Simulation summary

compound & symmetry & method & remark & average electron effective mass [m₀] \\
\hline
monoclinic GeInF$_{5}$ & C2/c & DFT-r2SCAN & - & 0.76 \\
monoclinic potassium copper gallium fluoride K$_{2}$CuGaF$_{6}$ & C2/m & PBEsol+D3(BJ) & - & 0.78 \\
tetragonal sodium zinc tin telluride Na$_{2}$ZnSnTe$_{4}$ & I$\bar{4}$ & DFT-HSE06 & - & 0.26 \\
BaScCuSe3 & Cmcm & DFT-PBEsol & - & 0.67 \\
monoclinic lanthanum copper oxide La$_{3}$CuO$_{6}$ & P2/m & AM05 & doubtful & 2.62 \\
triclinic ordered Cd$_{0.5}$Hg$_{0.5}$InF$_{5}$ & P$\bar{1}$ & DFT-PBEsol & - & 0.46 \\
NaAgO2 & C2/c & DFT-PBEsol & doubtful & 1.39 \\
Pb3SrTa2O9 & P63/m & DFT-PBEsol & - & 3.19 \\